DFT results

When the reaction Ru(cod)(CO)2* → Ru(CO)2* + cod* on Ru(0001) (cod: 1,5-cyclooctadiene) is calculated with r2SCAN+rVV10//rev-vdW-DF2 (remark: this method puts whole depositions too far uphill), the surface reaction energy ΔE, each adsorbate in its own cell is -0.22 eV.